Relaxed structures from a DFT study of these cases:
- MoCl5 adsorbed on a full inhibitor layer of benzoic acid (bound by PhCOOH + OH* → C7H5O2* + H2O; 3.4 per nm²) on amorphous SiO2 with 4.1 OH per nm²
- the reaction [C7H5O2]* + MoCl5 → Cl* + [C7H5O2]MoCl4 at a full inhibitor layer of benzoic acid (bound by PhCOOH + OH* → C7H5O2* + H2O; 3.4 per nm²) on amorphous SiO2 with 4.1 OH per nm²
- the reaction O-H* + MoCl5 → O-MoCl4* + HCl at a full inhibitor layer of benzoic acid (bound by PhCOOH + OH* → C7H5O2* + H2O; 3.4 per nm²) on amorphous SiO2 with 4.1 OH per nm²
- MoCl5 adsorbed on a full inhibitor layer of benzoic acid (bound by PhCOOH + OH* → C7H5O2* + H2O; 3.4 per nm²), less one molecule per cell, on amorphous SiO2 with 4.1 OH per nm²
- the reaction O-H* + MoCl5 → O-MoCl4* + HCl at a full inhibitor layer of benzoic acid (bound by PhCOOH + OH* → C7H5O2* + H2O; 3.4 per nm²), less one molecule per cell, on amorphous SiO2 with 4.1 OH per nm²
- the reaction [C7H5O2]* + MoCl5 → Cl* + [C7H5O2]MoCl4 at a full inhibitor layer of benzoic acid (bound by PhCOOH + OH* → C7H5O2* + H2O; 3.4 per nm²), less one molecule per cell, on amorphous SiO2 with 4.1 OH per nm²

They can include metastable forms and reference structures, such as a clean host or a free molecule. Learned potentials proposed many of the starting structures, and made any amorphous part.

A slab (C28Cl5H28MoO64Si29, net moment 1 μB), relaxed in r2SCAN+rVV10 with the first 34 atoms held:
155
Lattice="12.0481 0 0 -0.1842 12.0409 0 0 0 30" pbc="T T F"
H 6.495 8.504 6
H 1.397 2.37 6.221
H 5.891 4.253 6.189
H 11.44 11.547 6.235
O 0.269 11.591 6.618
O 0.771 2.226 6.933
O 8.161 3.645 7.092
H 10.633 4.226 7.212
Si 6.606 3.958 7.436
Si 6.571 8.685 7.449
Si 0.771 0.764 7.654
O 7.192 10.182 7.744
H 2.94 4.14 7.884
Si 9.444 3.98 8.027
O 5.941 2.668 8.148
O 7.549 7.546 8.092
O 5.076 8.57 8.086
O 2.237 0.405 8.21
O 6.488 5.182 8.481
O 9.145 0.083 8.704
O 11.695 0.874 8.784
O 9.067 5.368 8.81
O 3.884 10.753 8.875
O 9.703 2.679 8.951
Si 7.654 6.183 8.968
Si 7.948 10.878 9.001
Si 3.326 0.06 9.346
Si 10.2 1.178 9.301
Si 4.285 9.267 9.312
O 8.806 9.659 9.647
O 2.968 8.441 9.835
O 6.863 11.426 10.101
O 5.329 9.28 10.562
O 2.308 11.819 10.685
Si 3.014 4.305 9.326
O 3.034 5.9 9.459
O 4.474 1.159 9.659
Si 5.36 2.513 9.664
O 4.372 3.737 9.993
O 1.782 3.618 10.13
O 7.305 6.475 10.512
Si 2.855 7.021 10.58
O 6.536 2.612 10.79
O 10.361 1.117 10.907
Si 9.193 9.483 11.215
O 1.421 6.753 11.295
O 10.665 10.052 11.48
O 11.738 3.301 11.594
O 4.139 7.039 11.585
Si 1.313 3.332 11.655
O 9.013 7.975 11.738
Si 7.095 11.498 11.705
O 9.035 3.172 11.794
Si 10.459 2.379 11.933
Si 4.973 8.403 11.925
Si 7.598 2.434 12.002
Si 7.666 7.086 11.953
Si 2.026 0.3 12.136
O 7.968 0.86 12.058
O 8.155 10.352 12.109
O 1.967 1.93 12.173
O 0.345 11.816 12.391
O 6.416 7.97 12.524
O 1.773 4.565 12.634
O 5.847 11.341 12.717
Si 1.248 6.109 12.79
Si 11.42 10.611 12.792
O 3.996 9.271 12.87
O 8 5.929 13.007
O 0.194 9.34 13.34
O 2.796 11.654 13.251
O 10.746 1.816 13.423
O 11.803 6.04 13.436
O 7.04 2.759 13.491
O 1.985 7.265 13.677
O 10.352 11.257 13.861
Si 3.38 10.306 13.957
H 7.838 10.091 14.174
Si 1.159 8.504 14.346
H 2.83 3.417 14.442
Si 5.96 11.281 14.371
Si 10.25 0.698 14.466
Si 8.575 5.743 14.498
O 9.188 4.254 14.574
Si 7.348 1.894 14.835
H 0.62 2.362 14.803
O 9.752 6.821 14.832
O 7.183 10.344 14.833
O 8.753 1.095 14.864
O 5.502 5.273 14.875
Si 11.325 6.517 14.929
O 2.244 9.577 14.861
O 4.571 10.714 14.949
O 6.24 0.74 14.95
C 2.725 2.593 15.131
C 1.492 1.999 15.333
H 9.469 3.917 15.446
O 0.136 7.816 15.403
C 6.084 6.079 15.559
O 7.447 6.13 15.617
H 4.765 2.667 15.713
O 1.617 5.27 15.697
O 11.071 0.815 15.879
C 3.824 2.159 15.855
H 3.501 6.329 15.959
O 11.481 5.357 16.117
O 7.06 2.825 16.173
C 1.369 0.959 16.26
C 0.697 4.983 16.436
C 5.448 7.083 16.433
C 4.056 7.054 16.538
C 0.068 0.376 16.552
Cl 9.713 9.671 16.562
C 3.716 1.104 16.759
C 2.491 0.501 16.966
O 9.102 3.226 16.987
C 7.894 3.351 17.087
H 7.266 8.047 17.067
C 6.189 8.019 17.158
H 4.591 0.757 17.294
C 3.408 7.937 17.386
H 2.328 7.909 17.479
O 11.802 11.578 17.452
H 5.22 3.717 17.592
H 2.972 4.396 17.606
C 0.844 4.218 17.68
H 2.192 11.723 17.665
H 10.801 3.842 17.959
C 5.532 8.914 17.992
C 4.146 8.866 18.114
C 2.136 3.975 18.151
C 7.252 4.132 18.154
C 11.793 3.678 18.346
C 5.867 4.255 18.274
Cl 9.066 0.175 18.442
H 6.106 9.643 18.551
Mo 10.377 10.441 18.6
Cl -0.061 8.763 18.711
H 3.636 9.554 18.78
H 9.163 4.758 18.911
C 8.09 4.844 19.021
C 5.332 5.092 19.243
C 2.322 3.192 19.278
H 4.26 5.217 19.323
C 11.985 2.879 19.463
H 3.324 2.995 19.642
Cl 8.894 9.212 19.799
C 1.225 2.636 19.929
H 11.132 2.431 19.958
C 7.55 5.674 19.987
C 6.169 5.802 20.094
Cl 11.419 11.457 20.38
H 8.205 6.235 20.641
H 1.374 2.004 20.796
H 5.743 6.469 20.835

A slab (C28Cl5H28MoO64Si29, net moment 1 μB), relaxed in r2SCAN+rVV10 with the first 34 atoms held:
155
Lattice="12.0481 0 0 -0.1842 12.0409 0 0 0 30" pbc="T T F"
H 6.495 8.504 6
H 1.397 2.37 6.221
H 5.891 4.253 6.189
H 11.44 11.547 6.236
O 0.269 11.591 6.618
O 0.771 2.226 6.933
O 8.161 3.645 7.092
H 10.633 4.226 7.212
Si 6.606 3.958 7.436
Si 6.571 8.685 7.449
Si 0.771 0.764 7.654
O 7.192 10.182 7.744
H 2.94 4.14 7.884
Si 9.444 3.98 8.027
O 5.941 2.668 8.148
O 7.549 7.546 8.092
O 5.076 8.57 8.086
O 2.237 0.405 8.21
O 6.488 5.182 8.481
O 9.145 0.083 8.704
O 11.695 0.874 8.784
O 9.067 5.368 8.81
O 3.884 10.753 8.875
O 9.703 2.679 8.951
Si 7.654 6.183 8.968
Si 7.948 10.878 9.001
Si 3.326 0.06 9.346
Si 10.2 1.178 9.301
Si 4.285 9.267 9.312
O 8.806 9.659 9.647
O 2.968 8.441 9.835
O 6.863 11.426 10.101
O 5.329 9.28 10.562
O 2.308 11.819 10.685
Si 3.012 4.297 9.329
O 2.992 5.891 9.478
O 4.467 1.166 9.659
Si 5.358 2.517 9.663
O 4.386 3.754 9.984
O 1.809 3.563 10.132
O 7.305 6.466 10.514
Si 2.845 7.025 10.589
O 6.528 2.606 10.794
O 10.355 1.118 10.901
Si 9.186 9.482 11.221
O 1.416 6.785 11.324
O 11.739 3.314 11.543
O 10.655 10.041 11.525
O 4.138 7.038 11.583
O 9.025 3.198 11.748
Si 1.313 3.319 11.657
O 9.005 7.972 11.736
Si 7.095 11.504 11.705
Si 10.45 2.409 11.886
Si 4.974 8.399 11.924
Si 7.602 2.442 11.993
Si 7.664 7.078 11.955
Si 2.015 0.287 12.139
O 7.974 0.866 12.056
O 8.151 10.357 12.111
O 1.945 1.918 12.218
O 0.336 11.799 12.392
O 6.415 7.962 12.524
O 1.767 4.563 12.615
O 5.846 11.347 12.715
Si 1.24 6.097 12.799
Si 11.415 10.604 12.833
O 4.002 9.263 12.879
O 8 5.926 13.017
O 2.78 11.634 13.253
O 10.716 1.863 13.371
O 11.784 6.047 13.43
O 0.194 9.336 13.385
O 7.08 2.769 13.491
O 1.98 7.223 13.725
O 10.369 11.279 13.916
Si 3.382 10.297 13.965
H 7.878 10.155 14.222
Si 10.288 0.761 14.444
Si 1.167 8.484 14.375
Si 5.96 11.297 14.37
Si 8.516 5.807 14.537
O 9.06 4.303 14.728
Si 7.377 1.9 14.834
O 5.582 5.237 14.815
O 9.733 6.854 14.823
O 7.168 10.346 14.843
O 6.245 0.763 14.925
O 8.789 1.101 14.897
Si 11.299 6.518 14.919
O 2.264 9.55 14.879
O 4.569 10.735 14.95
H 1.515 1.883 15.177
O 0.138 7.789 15.427
H 3.942 2.157 15.519
C 6.035 6.106 15.52
H 9.397 4.007 15.593
O 1.493 4.841 15.608
O 7.376 6.342 15.598
O 11.365 1.059 15.658
H 3.445 5.917 15.934
C 2.005 1.386 16.005
O 11.426 5.368 16.108
C 3.365 1.546 16.204
O 7.09 2.805 16.179
C 0.589 4.839 16.418
C 5.242 6.99 16.398
C 3.875 6.725 16.511
C 11.888 0.357 16.647
Cl 9.465 9.248 16.776
C 1.263 0.583 16.882
H 6.872 8.251 17.014
O 9.103 3.091 17.134
C 5.816 8.039 17.118
C 7.89 3.161 17.197
C 3.987 0.922 17.282
H 5.335 4.088 17.292
O 11.021 11.605 17.292
H 5.055 1.038 17.427
C 3.092 7.491 17.36
H 2.771 3.886 17.532
H 2.032 7.286 17.46
C 0.686 4.298 17.782
C 5.023 8.814 17.953
Cl 7.882 11.842 17.978
C 1.704 12.001 17.968
C 3.666 8.535 18.081
C 3.247 0.14 18.165
C 1.93 3.827 18.211
C 5.858 4.188 18.235
H 10.678 4.629 18.31
C 7.164 3.71 18.354
H 5.472 9.635 18.5
C 11.636 4.259 18.644
Mo 9.704 10.526 18.631
H 1.118 11.378 18.633
H 3.045 9.134 18.738
H 3.554 11.704 19.004
H 4.273 5.257 19.204
C 5.265 4.835 19.31
Cl 11.536 9.232 19.293
C 2.07 3.292 19.48
H 8.859 3.442 19.629
C 7.854 3.837 19.562
H 3.034 2.921 19.806
C 11.784 3.723 19.915
Cl 8.365 9.39 20.043
Cl 10.576 0.151 20.054
C 0.969 3.233 20.33
C 5.953 4.96 20.512
H 10.937 3.686 20.589
C 7.241 4.446 20.644
H 1.074 2.806 21.32
H 5.485 5.466 21.349
H 7.768 4.537 21.585

A slab (C28Cl5H28MoO64Si29, net moment 1 μB), relaxed in r2SCAN+rVV10 with the first 34 atoms held:
155
Lattice="12.0481 0 0 -0.1842 12.0409 0 0 0 30" pbc="T T F"
H 6.495 8.504 6
H 1.397 2.37 6.221
H 5.891 4.253 6.189
H 11.44 11.547 6.236
O 0.269 11.591 6.618
O 0.771 2.226 6.933
O 8.161 3.645 7.092
H 10.633 4.226 7.212
Si 6.606 3.958 7.436
Si 6.571 8.685 7.449
Si 0.771 0.764 7.654
O 7.192 10.182 7.744
H 2.94 4.14 7.884
Si 9.444 3.98 8.027
O 5.941 2.668 8.148
O 7.549 7.546 8.092
O 5.076 8.57 8.086
O 2.237 0.405 8.21
O 6.488 5.182 8.481
O 9.145 0.083 8.704
O 11.695 0.874 8.784
O 9.067 5.368 8.81
O 3.884 10.753 8.875
O 9.703 2.679 8.951
Si 7.654 6.183 8.968
Si 7.948 10.878 9.001
Si 3.326 0.06 9.346
Si 10.2 1.178 9.301
Si 4.285 9.267 9.312
O 8.806 9.659 9.647
O 2.968 8.441 9.835
O 6.863 11.426 10.101
O 5.329 9.28 10.562
O 2.308 11.819 10.685
Si 3.011 4.298 9.33
O 2.988 5.891 9.481
O 4.466 1.167 9.659
Si 5.357 2.518 9.663
O 4.386 3.755 9.983
O 1.81 3.564 10.135
O 7.302 6.465 10.514
Si 2.844 7.026 10.592
O 6.527 2.608 10.794
O 10.355 1.117 10.9
Si 9.186 9.478 11.221
O 1.418 6.788 11.333
O 11.738 3.316 11.541
O 10.658 10.03 11.523
O 4.137 7.04 11.584
O 9.025 3.199 11.744
Si 1.312 3.319 11.659
O 9 7.969 11.736
Si 7.098 11.503 11.705
Si 10.45 2.411 11.882
Si 4.972 8.403 11.925
Si 7.603 2.442 11.991
Si 7.658 7.077 11.956
Si 2.013 0.287 12.138
O 7.974 0.867 12.054
O 8.156 10.357 12.111
O 1.942 1.917 12.219
O 0.334 11.798 12.384
O 6.411 7.966 12.525
O 1.764 4.562 12.62
O 5.851 11.343 12.717
Si 1.239 6.096 12.806
Si 11.421 10.597 12.827
O 3.997 9.268 12.877
O 7.981 5.926 13.022
O 2.774 11.634 13.257
O 10.716 1.86 13.365
O 11.784 6.048 13.436
O 0.211 9.335 13.378
O 7.084 2.769 13.491
O 1.983 7.214 13.739
O 10.375 11.27 13.911
Si 3.381 10.299 13.968
H 7.875 10.144 14.228
Si 10.29 0.752 14.433
Si 1.172 8.482 14.379
Si 5.963 11.297 14.372
Si 8.511 5.808 14.539
O 9.065 4.307 14.722
Si 7.384 1.897 14.83
O 9.723 6.865 14.81
O 6.248 0.764 14.925
O 8.792 1.089 14.887
O 5.601 5.136 14.929
Si 11.289 6.529 14.919
O 2.27 9.546 14.886
O 7.172 10.349 14.853
O 4.57 10.739 14.949
H 1.502 1.903 15.145
O 0.13 7.799 15.426
H 3.923 2.228 15.485
O 11.37 1.059 15.644
H 9.395 4.001 15.587
C 6.043 6.048 15.585
O 7.376 6.336 15.609
O 1.466 4.807 15.655
C 2.003 1.416 15.972
O 11.405 5.391 16.118
H 3.468 5.798 16.07
C 3.36 1.604 16.17
O 7.126 2.789 16.187
C 5.244 6.94 16.449
C 0.554 4.848 16.454
C 11.91 0.34 16.61
C 3.886 6.643 16.601
C 1.278 0.596 16.848
Cl 9.48 9.179 16.89
H 6.845 8.28 16.968
O 9.152 3.087 17.114
C 5.799 8.041 17.104
C 3.993 0.993 17.249
C 7.939 3.111 17.206
O 11.061 11.546 17.222
H 5.058 1.133 17.396
H 5.393 4.046 17.385
C 3.095 7.432 17.422
H 2.043 7.204 17.549
H 2.669 3.772 17.598
C 0.621 4.349 17.838
C 4.997 8.836 17.911
C 1.732 12.025 17.932
Cl 7.967 11.851 18.003
C 3.269 0.195 18.132
C 3.651 8.529 18.077
C 1.83 3.805 18.281
C 5.914 4.048 18.335
C 7.219 3.557 18.409
H 10.647 4.856 18.363
H 5.431 9.698 18.406
H 1.16 11.388 18.597
C 11.579 4.429 18.707
H 3.023 9.146 18.709
Mo 9.792 10.546 18.67
H 3.585 11.77 18.972
Cl 11.645 9.285 19.341
H 4.327 5.01 19.405
C 5.318 4.579 19.47
C 1.938 3.312 19.57
C 7.905 3.554 19.625
H 8.91 3.15 19.653
H 2.871 2.875 19.903
Cl 10.717 0.247 19.978
C 11.7 3.949 20.002
Cl 8.498 9.505 20.184
C 0.846 3.379 20.43
H 10.861 4.018 20.683
C 5.999 4.568 20.683
C 7.285 4.04 20.764
H 0.928 2.99 21.438
H 5.526 4.975 21.568
H 7.805 4.02 21.714

A slab (C28H28O64Si29), relaxed in r2SCAN+rVV10 with the first 34 atoms held:
149
Lattice="12.0481 0 0 -0.1842 12.0409 0 0 0 30" pbc="T T F"
H 6.495 8.504 6
H 1.397 2.37 6.221
H 5.891 4.253 6.189
H 11.44 11.547 6.235
O 0.269 11.591 6.618
O 0.771 2.226 6.933
O 8.161 3.645 7.092
H 10.633 4.226 7.212
Si 6.606 3.958 7.436
Si 6.571 8.685 7.449
Si 0.771 0.764 7.654
O 7.192 10.182 7.744
H 2.94 4.14 7.884
Si 9.444 3.98 8.027
O 5.941 2.668 8.148
O 7.549 7.546 8.092
O 5.076 8.57 8.086
O 2.237 0.405 8.21
O 6.488 5.182 8.481
O 9.145 0.083 8.704
O 11.695 0.874 8.784
O 9.067 5.368 8.81
O 3.884 10.753 8.875
O 9.703 2.679 8.951
Si 7.654 6.183 8.968
Si 7.948 10.878 9.001
Si 3.326 0.06 9.346
Si 10.2 1.178 9.301
Si 4.285 9.267 9.312
O 8.806 9.659 9.647
O 2.968 8.441 9.835
O 6.863 11.426 10.101
O 5.329 9.28 10.562
O 2.308 11.819 10.685
Si 3.011 4.299 9.331
O 2.99 5.892 9.48
O 4.467 1.166 9.658
Si 5.357 2.517 9.663
O 4.386 3.755 9.984
O 1.808 3.571 10.14
O 7.304 6.468 10.513
Si 2.844 7.027 10.592
O 6.526 2.606 10.795
O 10.354 1.113 10.901
Si 9.196 9.484 11.217
O 1.414 6.791 11.328
O 11.738 3.305 11.549
O 10.668 10.039 11.509
O 4.137 7.039 11.584
O 9.028 3.195 11.739
Si 1.311 3.32 11.664
O 9.013 7.972 11.73
Si 7.103 11.5 11.704
Si 10.449 2.4 11.893
Si 7.67 7.082 11.95
Si 4.977 8.399 11.924
Si 7.607 2.442 11.989
Si 2.018 0.29 12.141
O 7.971 0.865 12.062
O 8.163 10.357 12.108
O 1.953 1.921 12.219
O 0.339 11.807 12.4
O 6.418 7.96 12.523
O 1.751 4.569 12.626
O 5.86 11.331 12.721
Si 1.228 6.105 12.802
Si 11.409 10.612 12.826
O 4.006 9.26 12.883
O 8.014 5.927 13.007
O 2.791 11.633 13.247
O 10.701 1.862 13.38
O 11.771 6.06 13.437
O 0.192 9.346 13.382
O 7.096 2.775 13.491
O 1.967 7.226 13.735
O 10.34 11.278 13.883
Si 3.389 10.3 13.965
H 7.941 10.216 14.309
Si 1.16 8.498 14.376
Si 5.973 11.292 14.373
Si 10.307 0.753 14.468
Si 8.527 5.801 14.525
O 9.093 4.303 14.707
O 5.558 5.227 14.737
Si 7.392 1.904 14.83
O 9.716 6.871 14.845
O 6.265 0.762 14.92
O 8.805 1.114 14.938
Si 11.287 6.542 14.923
O 2.269 9.553 14.877
O 7.176 10.346 14.879
O 4.58 10.731 14.95
H 1.512 1.896 15.122
O 0.128 7.808 15.433
H 3.913 2.344 15.483
C 6.017 6.072 15.464
H 9.431 4.017 15.573
O 7.359 6.279 15.583
O 11.386 1.009 15.668
O 1.477 4.814 15.663
C 2.042 1.394 15.922
H 3.423 5.904 15.869
C 3.389 1.654 16.135
O 11.411 5.393 16.114
O 7.064 2.823 16.165
C 5.227 6.962 16.338
C 0.554 4.838 16.448
C 3.859 6.708 16.448
C 12.004 0.125 16.498
C 1.37 0.482 16.739
H 6.868 8.205 16.957
O 11.254 11.208 16.959
C 5.811 8.001 17.064
C 4.056 1.031 17.183
O 9.044 3.182 17.164
C 7.83 3.259 17.174
H 5.186 3.963 17.239
H 5.109 1.232 17.342
C 3.082 7.474 17.302
H 2.02 7.276 17.395
H 2.642 3.713 17.588
C 0.602 4.308 17.822
C 1.864 11.889 17.781
C 5.023 8.775 17.904
C 3.384 0.135 18.01
C 3.665 8.507 18.031
C 5.717 4.211 18.15
C 1.8 3.744 18.265
C 7.069 3.884 18.274
H 10.628 4.813 18.326
H 1.322 11.18 18.395
H 5.472 9.59 18.458
C 11.55 4.373 18.678
H 3.052 9.11 18.69
H 3.728 11.692 18.822
H 4.047 5.192 19.065
C 5.082 4.897 19.176
C 7.767 4.221 19.436
C 1.89 3.221 19.544
H 8.812 3.952 19.506
H 2.818 2.773 19.877
C 11.648 3.853 19.959
C 5.78 5.232 20.33
C 0.786 3.269 20.39
C 7.121 4.884 20.465
H 10.799 3.899 20.63
H 5.278 5.776 21.122
H 0.85 2.852 21.388
H 7.663 5.143 21.367

A slab (C28H28O64Si29), relaxed in r2SCAN+rVV10 with the first 34 atoms held:
149
Lattice="12.0481 0 0 -0.1842 12.0409 0 0 0 30" pbc="T T F"
H 6.495 8.504 6
H 1.397 2.37 6.221
H 5.891 4.253 6.189
H 11.44 11.547 6.235
O 0.269 11.591 6.618
O 0.771 2.226 6.933
O 8.161 3.645 7.092
H 10.633 4.226 7.212
Si 6.606 3.958 7.436
Si 6.571 8.685 7.449
Si 0.771 0.764 7.654
O 7.192 10.182 7.744
H 2.94 4.14 7.884
Si 9.444 3.98 8.027
O 5.941 2.668 8.148
O 7.549 7.546 8.092
O 5.076 8.57 8.086
O 2.237 0.405 8.21
O 6.488 5.182 8.481
O 9.145 0.083 8.704
O 11.695 0.874 8.784
O 9.067 5.368 8.81
O 3.884 10.753 8.875
O 9.703 2.679 8.951
Si 7.654 6.183 8.968
Si 7.948 10.878 9.001
Si 3.326 0.06 9.346
Si 10.2 1.178 9.301
Si 4.285 9.267 9.312
O 8.806 9.659 9.647
O 2.968 8.441 9.835
O 6.863 11.426 10.101
O 5.329 9.28 10.562
O 2.308 11.819 10.685
Si 3.015 4.295 9.331
O 3.012 5.891 9.465
O 4.472 1.162 9.655
Si 5.359 2.512 9.659
O 4.386 3.747 9.989
O 1.808 3.589 10.154
O 7.301 6.459 10.514
Si 2.854 7.021 10.575
O 6.546 2.604 10.769
O 10.347 1.11 10.904
Si 9.18 9.479 11.224
O 1.413 6.787 11.29
O 10.642 10.036 11.537
O 11.738 3.294 11.556
O 4.137 7.033 11.58
Si 1.31 3.311 11.674
O 9.004 7.964 11.734
Si 7.085 11.498 11.706
O 9.037 3.18 11.774
Si 10.459 2.382 11.913
Si 4.977 8.393 11.924
Si 7.604 2.436 11.979
Si 7.666 7.07 11.952
Si 2 0.28 12.14
O 7.963 0.859 12.065
O 8.126 10.337 12.112
O 1.952 1.914 12.219
O 0.313 11.799 12.329
O 6.416 7.949 12.526
O 1.728 4.571 12.641
O 5.833 11.348 12.717
Si 1.2 6.109 12.755
Si 11.4 10.63 12.839
O 4.015 9.244 12.896
O 8.009 5.914 13.012
O 2.776 11.599 13.223
O 10.737 1.844 13.403
O 11.736 6.084 13.373
O 0.182 9.357 13.392
O 7.038 2.787 13.456
O 1.934 7.199 13.727
O 10.319 11.286 13.895
Si 3.369 10.285 13.962
H 7.824 10.154 14.198
Si 1.143 8.489 14.367
Si 5.932 11.319 14.37
Si 10.249 0.753 14.471
Si 8.521 5.756 14.525
O 9.094 4.26 14.703
O 5.502 5.32 14.729
Si 7.325 1.925 14.802
O 6.197 0.787 14.927
O 8.737 1.137 14.879
Si 11.297 6.504 14.889
O 9.719 6.815 14.865
O 2.276 9.506 14.878
O 7.17 10.405 14.86
O 4.548 10.743 14.955
O 0.978 0.139 15.236
O 0.108 7.788 15.423
C 6.012 6.106 15.484
H 9.358 3.973 15.598
O 7.371 6.22 15.608
O 11.054 0.982 15.895
O 11.595 5.277 15.935
H 3.416 6.072 15.947
C 0.322 0.727 16.067
O 7.012 2.865 16.111
C 5.284 7.028 16.378
C 3.902 6.864 16.501
H 2.812 0.485 16.907
O 1.432 4.776 17.029
H 7.002 8.177 16.964
H 4.928 3.486 17.064
C 0.336 5.27 17.05
C 5.936 8.04 17.086
C 7.646 3.394 17.156
C 0.853 1.233 17.347
O 8.861 3.428 17.253
C 3.182 7.701 17.337
H 9.829 6.256 17.393
H 2.11 7.578 17.436
C 2.204 1.017 17.629
C 5.34 3.96 17.946
C 5.205 8.882 17.912
H 11.053 2.106 18.012
C 3.831 8.712 18.04
C 6.721 3.976 18.147
C 0.045 1.926 18.251
C 11.77 5.882 18.254
C 10.459 6.358 18.267
H 5.707 9.681 18.443
H 3.436 4.587 18.671
H 3.259 9.376 18.679
C 2.741 1.49 18.815
C 4.503 4.587 18.857
H 3.791 1.338 19.032
C 7.259 4.606 19.272
C 0.591 2.391 19.439
H 8.334 4.606 19.408
H 1.527 5.625 19.37
C 0.513 6.001 19.4
C 9.95 6.96 19.411
H 8.932 7.329 19.412
C 1.935 2.175 19.72
C 5.041 5.226 19.967
H -0.031 2.935 20.14
C 6.419 5.23 20.178
C 0.003 6.601 20.539
C 10.744 7.084 20.544
H 2.361 2.548 20.645
H 4.388 5.734 20.668
H 6.834 5.728 21.047
H 0.623 6.701 21.422
H 10.347 7.56 21.433

A slab (C28Cl5H28MoO64Si29, net moment 1 μB), relaxed in r2SCAN+rVV10 with the first 34 atoms held:
155
Lattice="12.0481 0 0 -0.1842 12.0409 0 0 0 30" pbc="T T F"
H 6.495 8.504 6
H 1.397 2.37 6.221
H 5.891 4.253 6.189
H 11.44 11.547 6.236
O 0.269 11.591 6.618
O 0.771 2.226 6.933
O 8.161 3.645 7.092
H 10.633 4.226 7.212
Si 6.606 3.958 7.436
Si 6.571 8.685 7.449
Si 0.771 0.764 7.654
O 7.192 10.182 7.744
H 2.94 4.14 7.884
Si 9.444 3.98 8.027
O 5.941 2.668 8.148
O 7.549 7.546 8.092
O 5.076 8.57 8.086
O 2.237 0.405 8.21
O 6.488 5.182 8.481
O 9.145 0.083 8.704
O 11.695 0.874 8.784
O 9.067 5.368 8.81
O 3.884 10.753 8.875
O 9.703 2.679 8.951
Si 7.654 6.183 8.968
Si 7.948 10.878 9.001
Si 3.326 0.06 9.346
Si 10.2 1.178 9.301
Si 4.285 9.267 9.312
O 8.806 9.659 9.647
O 2.968 8.441 9.835
O 6.863 11.426 10.101
O 5.329 9.28 10.562
O 2.308 11.819 10.685
Si 3.012 4.297 9.327
O 3.03 5.892 9.461
O 4.474 1.16 9.661
Si 5.354 2.517 9.654
O 4.376 3.743 9.988
O 1.802 3.587 10.139
O 7.305 6.456 10.516
Si 2.865 7.022 10.571
O 6.546 2.645 10.752
O 10.345 1.1 10.902
Si 9.187 9.467 11.219
O 1.417 6.783 11.266
O 11.74 3.296 11.546
O 10.673 9.976 11.522
O 4.134 7.046 11.59
O 9.057 3.191 11.724
Si 1.31 3.309 11.661
O 9.002 7.959 11.736
Si 7.119 11.505 11.714
Si 10.465 2.383 11.898
Si 7.612 2.482 11.947
Si 4.988 8.397 11.934
O 7.931 0.9 12.043
Si 7.67 7.058 11.962
Si 1.963 0.277 12.122
O 8.181 10.372 12.103
O 1.934 1.906 12.208
O 0.273 11.796 12.299
O 6.426 7.949 12.524
O 1.742 4.565 12.622
Si 1.207 6.101 12.725
Si 11.415 10.591 12.815
O 5.916 11.325 12.798
O 4.051 9.264 12.922
O 8.032 5.898 13.006
O 2.694 11.558 13.206
O 11.737 6.085 13.313
O 10.755 1.813 13.378
O 7.081 2.888 13.425
O 0.191 9.35 13.433
O 1.944 7.176 13.707
O 10.308 11.24 13.879
Si 3.325 10.277 13.959
Si 10.236 0.736 14.434
Si 1.145 8.437 14.384
Si 5.816 11.52 14.416
O 9.271 4.102 14.462
Si 8.592 5.567 14.471
O 5.562 5.172 14.565
O 8.691 1.072 14.749
O 6.089 1.018 14.845
Si 7.365 2.006 14.755
Si 11.335 6.393 14.868
O 9.747 6.63 14.917
O 2.291 9.446 14.899
O 4.439 10.905 14.933
H 9.637 10.121 15.051
O 7.008 10.768 15.28
O 0.717 12.026 15.274
H 9.548 3.786 15.354
O 0.108 7.701 15.411
C 6.136 5.38 15.601
O 7.462 5.71 15.656
O 11.731 5.099 15.76
O 10.987 0.879 15.888
H 3.708 4.475 16.133
Cl 9.408 9.321 16.079
C 0.182 0.408 16.151
O 7.287 2.837 16.169
Cl 5.7 8.369 16.283
O 0.872 3.53 16.762
O 9.361 3.248 16.935
C 0.15 4.486 16.868
C 5.507 5.32 16.937
C 4.204 4.833 17.027
Mo 7.002 10.135 17.018
C 8.183 3.025 17.157
H 2.205 11.474 17.233
H 10.535 6.662 17.44
C 0.521 0.424 17.585
Cl 8.268 11.911 17.835
H 5.718 2.158 17.899
H 7.177 6.146 18.002
Cl 5.187 11.034 18.002
C 1.545 11.89 17.985
C 6.163 5.778 18.081
H 10.779 1.433 18.204
C 11.749 5.029 18.175
H 2.559 4.421 18.321
C 3.562 4.816 18.256
C 10.916 6.14 18.309
C 11.699 0.968 18.531
C 7.617 2.955 18.51
C 6.333 2.461 18.736
Cl 7.809 8.8 18.713
H 0.768 3.485 19.198
C 0.146 4.362 19.32
C 5.506 5.788 19.301
C 1.872 11.849 19.331
H 9.419 3.727 19.379
C 4.204 5.309 19.388
C 8.425 3.348 19.579
C 10.557 6.589 19.574
H 2.803 11.394 19.646
H 9.922 7.459 19.67
C 12.03 0.915 19.877
C 5.861 2.353 20.034
H 4.865 1.965 20.211
H 6.013 6.164 20.182
C 1.181 0.335 20.277
H 3.686 5.311 20.341
H 11.349 1.329 20.612
C 11.827 4.807 20.579
C 11.012 5.927 20.708
C 7.941 3.252 20.873
C 6.662 2.75 21.1
H 1.432 0.288 21.33
H 0.129 4.28 21.46
H 8.56 3.565 21.705
H 10.729 6.285 21.691
H 6.289 2.669 22.115
